formula, system, functional, remark, ¹⁷O C_Q [MHz], EFG asymmetry parameter η
amorphous InGaZnO4 of low density (5.53 g/cm³), "O atom (neighbours Ga at 1.82 Å (which has 4 O), Zn at 1.96 Å (4 O), In at 2.05 Å (5 O); 3.49 Å from the defect) at an O vacancy holding one H (charge +1; as H on metal; the missing O was bonded to 1 Ga and 2 Zn; nearest metals Ga at 1.7 Å, Zn at 1.8 Å, Zn at 2.4 Å, Zn at 3.3 Å and Zn at 3.4 Å)", HSE06 on r2SCAN geometries, "such values missed their lab check; a learned potential made the glass; the sign means little, as η is near 1", 3.80, 0.93